First-principles data

Compound & System & Theory & Remark & C Bader charge (core-hole state, incl. hole charge) [e] & Bader electron gain ΔN of the adsorbate in response to core ionization (overestimates the transferred charge) \\
\hline
adsorbate-free Cu (111) facet & C atom (in C10H14CuO4; bonded to 3 H and C; one of 4 alike) of the adsorbed product of the step Cu(acac)2 → Cu(acac)* + acac*, surface coverage 1.14 nm⁻² & r²SCAN on r²SCAN+rVV10 geometries & the product may have lower forms; the hole is probably overscreened in this small cell & -1.10 & 0.62 \\